Fe5RhPt2 (I4/mmm) / r²SCAN (remark: doubtful: it includes the strain energy of another functional's geometry) / energy of formation: -0.15 eV/atom